Simulation summary

## CaNbNO2 (space group P4mm)
MACE-MPA-0 (machine-learned potential) results
second-order elastic constant C44: 48.72 GPa
VRH Poisson's ratio: 0.304
longitudinal sound speed in the polycrystalline material: 6.160 km s⁻¹
aggregate shear-wave velocity VS: 3.271 km s⁻¹
elastic Debye temperature θD: 453.0 K

## CaSe₂Zr (space group #194)
evGW0@r2SCAN results
calculated energy gap: 0.36 eV

## N₃V₅W (space group #156)
r2SCAN results
mean density of states in a window of roughly ±0.2 eV centred on EF: 0.641 states/eV per atom

## AsGa (space group #107)
PBEsol results
lowest q = 0 optical phonon frequency ν_opt (minus sign if imaginary): 162.4 cm⁻¹

## AcAgPb₂Se₄ (space group #139)
PBEsol results
heat of formation: -0.85 eV per atom

## GaTi₂Zn₃ (space group #25)
r2SCAN results
calculated energy gap: 0.00 eV

## AsNNb₃ (space group #221)
PBEsol results
heat of formation: -0.59 eV per atom

## AuO₂Sc₂ (space group #139)
r2SCAN+rVV10 results
volume: 14.6 Å³/atom

## CrHfMo₃Zr (space group #160)
PBEsol results
bulk modulus: 204 GPa

## Hf₃SSe₂Te₃ (space group #1)
r2SCAN+D3(BJ) results
ρ: 7.287 g cm⁻³
average nearest-neighbour interatomic distance: 2.676 Å
cell parameter a: 6.651 Å
lattice parameter b: 6.652 Å
lattice parameter c: 7.549 Å
avg. distance from Se to its 3 NNs: 2.669 Å

## CdMg4S4Se (space group I-4m2), -4.5% biaxial strain in the (110) plane, other dimensions held
PBEsol results
εs: 6.8

## W2SnS3Se3 (space group Cm), -0.8% biaxial strain in the (001) plane
r2SCAN+D3(BJ) results
maximum first-shell bond length around sulfur: 2.639 Å
out-of-plane strain normal to (001): 0.503 %

## V2TaSn (space group Cmcm), on the lattice of Ti2TaSn
PBEsol results
lowest q = 0 optical phonon frequency ν_opt (minus sign if imaginary): 67.11 cm⁻¹

## ordered In₀.₂₅Ga₀.₅Al₀.₂₅As (space group #156)
LDA results
heat of formation: -0.31 eV per atom

## GaSe (space group Fm-3m)
r2SCAN results
mean density of states in a window of roughly ±0.2 eV centred on EF: 0.410 states/eV per atom
avg. Fermi velocity vF: 9.725 10⁵ m/s

## Ca4AuCu (space group I422)
PET-MAD-S 1.6 (machine-learned potential) results
second-order elastic constant C44: 12.65 GPa
VRH Poisson's ratio: 0.297
longitudinal sound speed in the polycrystalline material: 3.691 km s⁻¹
aggregate shear-wave velocity VS: 1.983 km s⁻¹
elastic Debye temperature θD: 214.9 K